{"formula": "La2Pd3ZnSi4", "sg": "P-4m2", "xc": "DFT (r2SCAN)", "Bader volume averaged over La sites [Å³]": 20.9, "Bader volume averaged over Pd sites [Å³]": 20.5, "Bader volume averaged over Zn sites [Å³]": 14.8, "Bader volume averaged over Si sites [Å³]": 16.4}
{"formula": "Mg6CuAg", "sg": "I4/mmm", "xc": "DFT (r2SCAN)", "minimum magnesium–silver bond distance d_min [Å]": 2.78, "minimum magnesium–copper bond distance d_min [Å]": 2.78, "first-neighbor distance r(Mg–Mg) [Å]": 3.07}
{"formula": "RbCaScF6", "sg": "Imma", "xc": "hybrid DFT (HSE06)", "calculated band-gap energy [eV]": 8.09}
{"formula": "TaVMo6", "sg": "Cmmm", "xc": "DFT (r2SCAN)", "C_abs/V of a small sphere in water (400–700 nm) [μm²/μm³]": 10, "C_abs/V of a small sphere in water (700–1350 nm) [μm²/μm³]": 3.8}